With r²SCAN with HSE06 band edges, we obtain for an AuAl<sub>2</sub>/4H-SiC(000-1) stack (remark: this method failed its lab check) a barrier height Φ<sub>Bn</sub> of 2.22 eV and a barrier height Φ<sub>Bp</sub> of 0.92 eV.
Calculations on the tetragonal NbPd<sub>3</sub>(112)/hexagonal WS<sub>2</sub>(0001) interface with r²SCAN+rVV10 with HSE06 band edges (remark: this method failed a lab check: a barrier's change between two metals on one substrate) yield a barrier height Φ<sub>Bn</sub> of 0.72 eV and a barrier height Φ<sub>Bp</sub> of 0.78 eV.
Calculations on the cubic Laves phase PrPt<sub>2</sub>(111)/cubic SrF<sub>2</sub>(111) interface with r²SCAN+rVV10 with HSE06 band edges (remark: this method failed a lab check: a barrier's change between two metals on one substrate; 4f levels left out) yield a barrier height Φ<sub>Bn</sub> of 2.50 eV and a barrier height Φ<sub>Bp</sub> of 6.57 eV.
With r²SCAN with hybrid band edges, we obtain for an InAlAs<sub>2</sub> channel with an amorphous Ga<sub>0.7</sub>Al<sub>0.3</sub>O<sub>0.91</sub>N<sub>0.39</sub> dielectric (remark: a learned potential made the glass; this method failed its lab check) a conduction band offset (Ga<sub>0.7</sub>Al<sub>0.3</sub>O<sub>0.91</sub>N<sub>0.39</sub> relative to InAlAs<sub>2</sub>) of 0.018 eV and a valence band offset (hole barrier) of 2.652 eV.